Simulation summary

Mg on In's site next to N on O's site in bixbyite In2O3 (space group Ia-3) (charge +1, spin 1/2, on the In site with 6 O at a mean 2.19 Å, about C1 symmetry, nucleus: In with 5 O at 2.12 to 2.24 Å and 1 N at 2.29 Å, 2.29 Å from the atom with the most spin) was studied in r2SCAN on HSE06 geometries (remark: the sign means little, as η is near 1), where its NQCC of ¹¹⁵In equals 104 MHz.